Simulation summary

When WS2 [P63/mmc] (2H polytype, in shear on (10-10) along [-12-10], other stresses relaxed) is calculated with r2SCAN+rVV10, the bond distance r_W–S (bond with the largest elongation, shear strain 0%) is 2.406 Å, the bond distance r_W–S (bond with the largest elongation, shear strain 1.4%) is 2.412 Å, the bond distance r_W–S (bond with the largest elongation, shear strain 3.5%) is 2.420 Å, the bond distance r_W–S (bond with the largest elongation, shear strain 7%) is 2.435 Å and the bond distance r_W–S (bond with the largest elongation, shear strain 10.5%) is 2.449 Å.